Calculated properties

SG4 gives Ba$_2$MgAsSb [Cmc2$_1$] an average electron effective mass of 0.36 m₀.

DFT-r2SCAN gives a substitutional magnesium impurity at the antimony site in BaAgSbSe$_3$ [P2$_1$/m] (1/4 substitution) an a of 8.662 Å, a lattice parameter b of 4.247 Å, a unit-cell parameter c of 9.546 Å, an average of the 6 shortest interatomic distances from the doping site of 2.812 Å and a volume change per atom of -0.697 %.

optPBE-vdW gives a neutral tellurium vacancy defect (next to 1 Hg and 3 Zn) in HgZn$_3$SeTe$_3$ [Amm2] (32-atom supercell, elemental reference states) (remark: doubtful: it includes the strain energy of another functional's geometry) an energy of formation of 0.79 eV.

r2SCAN+rVV10 predicts that Co substituting for Rh in La3Ir7Rh2 [C2/m] (1 in 6) has a density of states within about 0.4 eV of the Fermi energy of 0.804 states/eV per atom, a spin polarisation of the electronic states near the Fermi level of -3.44 %, a M$_{tot}$ per cell of 2.277 μB and a highest spin magnetic moment among all atomic sites of 1.972 μB.

r2SCAN+rVV10 gives a substitutional lead impurity at the copper site in L11 PtCu (1/16 substitution) a ΔE$_{sub}$ of 0.76 eV.

DFT (LDA) predicts that the (11-20) surface of ScPbIO6 [P312] (5.4 Å film) has a conduction band minimum below the vacuum level of 5.01 eV.

DFT-PBEsol gives a sheet of Hf2VS4Te2 a density of states within about 0.4 eV of the Fermi energy of 0.456 states/eV per atom, a spin polarisation of the electronic states near the Fermi level of 55.70 % and a highest spin magnetic moment among all atomic sites of 1.275 μB.

DFT-HSE06 gives the Mg$_4$NbRh$_5$ (1 0 1) surface [P4/mmm] (thickness t = 12.2 Å) (remark: doubtful: it includes the strain energy of another functional's geometry) a surface formation energy of 2.00 J/m^2.